Calculated properties

At the HSE06 hybrid DFT level, the Mg_Al-Si_Al complex in α-aluminium oxide (R-3c) (charge +1, spin 1/2, about C1 symmetry, nucleus: O with 3 Al at 1.87 to 2.05 Å and 1 Mg at 2.33 Å, with the most spin) shows a spin-up minus spin-down p occupation in the atom's PAW sphere of 0.582 electrons. According to transition-state theory on r2SCAN+rVV10, the reaction Ge-H* + SiH2Cl2 → Ge-SiH2Cl* + HCl (ligand exchange on a hydrogen-ended surface) on Ge(100)-(2×1), with one H on each dimer atom (1.28 nm² cell) (remark: not checked against measurements) has a log10 of the rate constant in s⁻¹ from the adsorbed state at 300 °C of -1.3 and a log10 of the rate constant in s⁻¹ from the adsorbed state at 400 °C of 0.8. According to HISS, As on Si's site next to Zr on Si's site in α-quartz SiO2 (P3221) (net spin 0 μB at charge +1 and 1 μB at charge 0) (remark: one charge is never the lowest (negative U); such values missed their lab check) has a vertical photoluminescence energy for electron capture at charge +1 of 0.84 eV, a vertical photoionization energy for electron emission from charge state 0 of 7.15 eV, a vertical emission energy for radiative capture of a hole by the defect in charge state 0 of 1.82 eV and a vertical hole photoionization energy of the defect in charge state +1 of 8.14 eV. According to r2SCAN-D4/SMD//B3LYP-D4, aqueous Si–Si hydrolysis of the silicon model cluster Si(SiH3)F2–SiH3 (in neat water with 6 additional explicit waters, associative route) (remark: this method missed its lab check) has a Gibbs free energy of activation ΔG‡ at 25 °C for the greatest climb from the reactants or any previously reached minimum of 59.8 kJ/mol and a log10 of the pseudo-first-order Eyring rate constant per bond in s⁻¹ at 25 °C in pure water of 2.3. According to r2SCAN meta-GGA, a hydroxyl's O at an O vacancy holding two H (charge +2) in amorphous indium gallium oxide with an atomic In:Ga ratio of 1:5 (remark: such values missed their lab check; a learned potential made the glass; some sites include a lasting rearrangement of the glass) has a mean absolute ¹⁷O NQCC (C_Q) of 9 oxygen sites of 5.90 MHz, a smallest absolute ¹⁷O NQCC (C_Q) of 9 oxygen sites of 4.08 MHz, a maximum absolute nuclear quadrupole coupling constant C_Q of oxygen-17 among 9 sites of 7.30 MHz and a ¹⁷O C_Q magnitude std. dev. (1σ, 9 sites) of 1.07 MHz. At the LAK on r2SCAN geometries level, an O atom (bonded to 2 In and 1 Zn; to 2 In and 2 Zn without the defect; 3.00 Å from the defect) at interstitial H (charge -1; as H on metal; nearest metals Zn at 1.7 Å, In at 1.9 Å, Zn at 2.8 Å, Zn at 3.0 Å and Zn at 3.4 Å) in amorphous indium zinc oxide with an atomic In:Zn ratio of 2:1 (remark: such values missed their lab check; a learned potential made the glass; usually not the lowest form at this charge; includes a lasting rearrangement of the glass) shows a nuclear quadrupole coupling constant C_Q of ¹⁷O of 2.58 MHz. At the ωB97X-D3(BJ) level, the transition state of the gas-phase protolysis Rh(OH)2Cl + H2O → Rh(OH)3 + HCl (singlet path) shows an imaginary frequency magnitude of 495 cm⁻¹ and a sum of Hirshfeld charges on the atoms of the first reactant of 0.01 e. At the r2SCAN meta-GGA level, carborundum(0001) surface (P63mc) (6H, 30.2 Å thick slab relaxed in a (1×1) supercell, cut in the 1.89 Å gap between atomic planes, Si outermost on one side and C on the other, Si-terminated side, C site 0.61 Å deeper than the outermost atom) (remark: may depend on the slab's thickness) shows a vertical shift from the bulk lattice site (positive towards the vacuum) of 0.01 Å, a lateral atomic relaxation from the bulk-truncated position of 0.00 Å, a partial charge from Bader analysis of -2.74 e, a shortest C-Si interatomic distance of 1.88 Å and a local magnetic moment of 0.09 Bohr magnetons. According to optB88-vdW//rev-vdW-DF2, the reaction Ni(CH2CHCH2)(Cp)* → Ni(CH2CHCH2)* + (Cp)* on Ni-terminated δ-Ni2Si(100) (axes b < a < c) precovered with 13.4 Si per nm² (1.05 nm² cell) (remark: the same calculation in rev-vdW-DF2 missed its lab check on clean surfaces' barriers; DFT didn't follow the whole path) has an E_a,app (from the gas-phase reactant) of -1.82 eV. At the r2SCAN + T-matrix and Boltzmann transport level, Fe_i in c-boron nitride (charge state +1, 1 unpaired electron, free-carrier scattering neglected, defect concentration 1 × 10²⁰ cm⁻³) (remark: this method missed its lab check on dopants that give free carriers; the defect's scattering is probably a little low; leaves out scattering by the defect's spin or reorientation; rough, as an atom is too loosely held to be harmonic) shows a lattice thermal conductivity (T = 300 K, boundary mean free path Λ_b = 20 nm) of 46.6 W/mK, a lattice thermal conductivity (T = 300 K, boundary mean free path Λ_b = 100 nm) of 88.7 W/mK and a lattice thermal conductivity (T = 300 K, boundary mean free path Λ_b = 1000 nm) of 118 W/mK. At the HSE06 + transition-state theory with r2SCAN prefactors level, H_O in a-GaSnO (Ga:Sn = 1:1) (mean of the values at the individual sites) (remark: a learned potential made the glass; not checked against measurements) shows a log10 of the hop rate (s⁻¹) for the lowest-barrier jump of metal-bound H to form a hydroxyl, charge state +1, 100 °C of -1.1, a log10 of the hop rate (s⁻¹) for the lowest-barrier jump of metal-bound H to form a hydroxyl, charge state +1, 250 °C of 2.8 and a log10 of the hop rate (s⁻¹) for the lowest-barrier jump of metal-bound H to form a hydroxyl, charge state +1, 400 °C of 5.1. At the rev-vdW-DF2 level, the reaction Ni(CH2CHCH2)(Cp)* → Ni(Cp)* + CH2CHCH2* on Si-terminated NiSi2(111) precovered with 5.2 I per nm² (slab cell with a surface area of 1.15 nm²) (remark: this method missed its lab check on clean surfaces' barriers) shows an activation energy from the adsorbed reactant of 0.68 eV. At the one-shot HSE06 on r2SCAN+rVV10 orbitals and geometries level, a substrate-free ultrathin film of anatase-type TiO2 (parent space group I41/amd, (110) orientation, 12 cation layers) (H2O coverage of 3 per 25 Å² on each side) (remark: not checked against measurements; some molecules are loosely bound and turn easily; sensitive to the arrangement of H; the k-mesh can miss a band edge) shows an ionization energy of the surface with the higher vacuum level of 6.88 eV and an IP (surface with the lower vacuum level) of 6.83 eV. According to HSE06 on r2SCAN geometries, a Zn atom (bonded to 4 O; 2.44 Å from the defect) at interstitial H (charge +1; as a hydroxyl; nearest metals Zn at 2.3 Å, Zn at 2.4 Å, Zn at 2.4 Å, Zn at 2.6 Å and Ga at 3.6 Å) in amorphous gallium zinc oxide with an atomic Ga:Zn ratio of 1:1 (remark: such values missed their lab check; a learned potential made the glass) has a ⁶⁷Zn quadrupolar coupling constant C_Q of 31.7 MHz. According to DFT (PBEsol), the band of the bend of OH bonded to Hf (one mode per cell) at the reacting site before the step O-H* + ZrCl4 → O-ZrCl3* + HCl on hydroxylated m-HfO2(-111) with 2.3 terminal and 2.3 bridging OH groups per nm² (1.3 nm² per periodic cell) (remark: not checked against measurements) has an IR intensity per cell with the field normal to the surface of 19 km/mol. At the rev-vdW-DF2 level, an ordered monolayer of the phosphonic acid C10H6F17O3P (R-PO(OH)2 → RPO3H* + H*, R = 1H,1H,2H,2H-perfluorodecyl, H* on a surface anion) on bare AlN(10-10) (2.16 molecules per nm², 1 per cell) (remark: this kind of calculation missed its lab check; such changes were mostly too negative; protons moved, so the layer isn't quite the equation's product) shows a WF shift vs. uncoated substrate (flat-band vacuum-level step) of 1.35 eV.